Calculated properties

Calculations on BaCaCo2Si2 (Pmma) with DFT-r2SCAN yield an atomic volume of 23 Å³/atom. Calculations on In2Te (P-3m1) with r²SCAN+rVV10 yield an atomic volume of 30 Å³/atom. Calculations on Bi7Te5 (P-3m1) with r²SCAN+rVV10 yield an atomic volume of 35 Å³/atom. Calculations on Sm2Ge2O7 pyrochlore with r²SCAN+rVV10 yield an atomic volume of 12 Å³/atom.